Calculated properties

phonons at Γ and the response to a field (r2SCAN+rVV10) run on sulvanite-type Cu₃VTe₄ (space group P-43m, cubic) finished: static dielectric constant ε_s (AMSET input) = 11.4, effective polar-mode energy E_po = 13 meV
r2SCAN+rVV10 run on Ag2CdSnSeS3 (space group Pc) finished: crystallographic density D_x = 5.16 g/cc, energy relative to competing phases = 17 meV atom⁻¹, cohesive energy = 3.31 eV per atom
HSE run on monoclinic LaAsO₃ (space group P2₁/m, monoclinic) finished: enthalpy of formation = -2.53 eV per atom
r²SCAN run on orthorhombic HoIrSi₂ (111) surface (space group Cmcm, orthorhombic) finished: work function φ = 4.33 eV
r2SCAN, of the electrons alone, at long wavelengths run on rhombohedral NaIn(CO₃)₂ (space group R-3, rhombohedral) finished: Δn = 0.244, refractive index = 1.662
r²SCAN run on hexagonal RbSr(CO₃)F (space group P-6m2, hexagonal) finished: shear modulus G = 25 GPa, elastic modulus (E) = 63 GPa
r2SCAN, from the optical spectrum run on hexagonal Sr₂Au₃In₄ (space group P-62m, hexagonal) finished: Drude plasma frequency = 2.88 eV
r2SCAN+U run on tetragonal NiGaCrO₄ (space group P4₁22, tetragonal) finished: volume = 10.1 Å^3/atom
an independent-particle absorption spectrum (r2SCAN, shifted to G0W0's gap) run on wurtzite ZnS (space group P63mc), gap: G0W0, wavelength: 589, thickness: 500 finished: calculated absorption onset relative to the band gap = 0.04 eV, refractive index n (λ = 589 nm) = 2.32, birefringence at a wavelength of 589 nm = 0.017; vs expt.: ZnS (phase not stated): refractive index 2.36 (optical region); ZnS (wurtzite, P63mc): size of the birefringence 0.02
r²SCAN run on tetragonal AgMg₂InTe₄ (space group I-42m, tetragonal) finished: bulk modulus K = 39 GPa
r²SCAN run on rosiaite (PbSb₂O₆) finished: calculated minimum direct band gap = 3.00 eV
r²SCAN run on hexagonal PrAuIn (10-10) surface (space group P-62m, hexagonal) finished: work function φ = 3.17 eV
G0W0@r2SCAN run on orthorhombic V₃C (space group Cmcm, orthorhombic) finished: excited-electron lifetime at 2 eV from one-shot GW = 7.7 fs, hot-electron inelastic mean free path at 2 eV calculated with G0W0 = 1.6 nm, hot-electron inelastic mean free path at 5 eV calculated with G0W0 = 0.4 nm, inelastic lifetime τ of 2 eV holes in the G0W0 approximation = 4.9 fs, G0W0 hole inelastic mean free path at 2 eV = 0.8 nm
r2SCAN+rVV10 run on AgAl3Sb2Te2 (space group P-4m2) finished: enthalpy of formation = -0.30 eV per atom
HSE run on triclinic Cd₂B₂O₅ (space group P-1, triclinic) finished: largest eigenvalue of the κ_l tensor at 300 K (HSE06 + BTE) = 2.93 W/m-K
r2SCAN+U run on monoclinic CuInVO₅ (space group P2₁/c, monoclinic) finished: enthalpy of formation = -1.86 eV per atom
HSE run on orthorhombic Y₂HfO₅ (space group Cmcm, orthorhombic) finished: enthalpy of formation = -3.69 eV per atom
r²SCAN run on rock-salt RbBr (100) surface (space group Fm-3m, cubic) finished: E_surf = 0.12 J/m^2
r2SCAN with independent particles and HSE06's gap, at long wavelengths run on monoclinic In₃GaN₄ (space group Cm, monoclinic) finished: zero-frequency birefringence at the independent-particle level = 0.030, independent-particle refractive index in the long-wavelength limit = 2.58
HSE06, of the electrons alone, at long wavelengths run on rhombohedral Zn₂Sc₂O₅ (space group R3m, rhombohedral) finished: Δn = 0.042, refractive index = 1.939
r2SCAN+rVV10 run on 2H-WTe₂ (0001) surface finished: VBM depth below vacuum = 4.84 eV
r²SCAN run on TiMo7 (space group P4/mmm), (101) surface finished: E_surf = 3.21 J/m^2
HSEsol run on chalcopyrite MgSnAs2 (space group I-42d) finished: volume = 27.0 Å^3/atom
r²SCAN run on trigonal CaBi₂O₆ (space group P-31m, trigonal) finished: r2SCAN electron-phonon coupling constant λ at a doping of 0.05 electrons per atom = 0.671, ω_log (r2SCAN, electron doping of 0.05 e/atom) = 23.2 meV, superconducting critical temperature T_c at an electron doping of 0.05 per atom (anisotropic theory, r2SCAN) = 11.4 K, r2SCAN-calculated critical temperature for superconductivity at an electron doping level of 0.05 per atom = 7.8 K